Computed values

Calculations on VWBC (space group No. 6) with SCAN (remark: doubtful: it includes the strain energy of another functional's geometry) yield an energy of mixing from VWB2 and VWC2 in the Amm2 structure of 247.4 meV/atom.
Calculations on V2W2BC3 (space group Cm) with SCAN (remark: doubtful: it includes the strain energy of another functional's geometry) yield an energy of mixing from VWB2 and VWC2 in the Amm2 structure of 346.2 meV/atom.
Calculations on V2W2B3C (space group No. 8) with vdW-DF-cx (remark: doubtful: it includes the strain energy of another functional's geometry) yield an energy of mixing from VWB2 and VWC2 in the Amm2 structure of 116.5 meV/atom.